First-principles data

compound, case, theory, remark, result
reaction MoO2(acac)2* → MoO(acac)2* + O* on Mo(110) precovered with 5.7 CH3 per nm², "1.75 nm² cell, acac: acetylacetonate", harmonic transition-state theory on RPBE//rev-vdW-DF2, "no saddle, and the path may rise further; may be too fast, as any rise to the separated fragments isn't counted", "log10 of the forward rate constant in s⁻¹ (200 °C) 8.7; log10 of the forward rate constant in s⁻¹ (300 °C) 9.4; log10 of the forward rate constant in s⁻¹ (400 °C) 9.9; log10 of the reaction probability per collision from the gas (300 °C, if the layer doesn't block it) -11.6"
dissociation of adsorbed HCHO into adsorbed CH2 and O on F-precovered Ru(0001) (11.8 F atoms per nm²), cell cross-section 1.02 nm^2, harmonic transition-state theory on optB88-vdW//rev-vdW-DF2, "the same calculation in rev-vdW-DF2 missed its lab check on clean surfaces' barriers; the barrier may be far too high, as the path may not begin at the reactant's lowest pose", "log10 of the forward rate constant in s⁻¹ (200 °C) -10.5; log10 of the forward rate constant in s⁻¹ (300 °C) -6.6; log10 of the forward rate constant in s⁻¹ (400 °C) -3.8; log10 of the backward rate constant in s⁻¹ (300 °C, per site at unit coverages) 1.0; log10 of the reaction probability per collision from the gas (300 °C, if the layer doesn't block it) -12.9"
the reaction Al(CH3)3* → Al(CH3)2* + CH3* on Al-terminated RuAl(100) precovered with 1.9 dmbd per nm², "1.61 nm² cell, dmbd: 2,3-dimethylbutadiene", harmonic transition-state theory on r2SCAN+rVV10//rev-vdW-DF2, the same calculation in rev-vdW-DF2 missed its lab check on clean surfaces' barriers, "log10 of the forward rate constant in s⁻¹ (200 °C) -0.1; log10 of the forward rate constant in s⁻¹ (300 °C) 2.3; log10 of the forward rate constant in s⁻¹ (400 °C) 3.9; log10 of the reaction probability per collision from the gas (300 °C, if the layer doesn't block it) -6.3"
SiI3OH* → SiI3* + OH* on the Mo/Si-terminated tetragonal MoSi2(110) surface, -, harmonic transition-state theory on r2SCAN+rVV10//rev-vdW-DF2, the same calculation in rev-vdW-DF2 missed its lab check on barriers, "log10 of the forward rate constant in s⁻¹ (200 °C) -1.5; log10 of the forward rate constant in s⁻¹ (300 °C) 1.0; log10 of the forward rate constant in s⁻¹ (400 °C) 2.7; log10 of the backward rate constant in s⁻¹ (300 °C, per site at unit coverages) 1.6; log10 of the reaction probability per collision from the gas (300 °C) 0.0"